{"compound": "Y4S3O4", "space_group": "Amm2, #38", "system": "at 4.5 GPa", "method": "HSE06", "longest distance from Y to its first shell of neighbours [Å]": 2.268, "change in volume [%]": -4.029}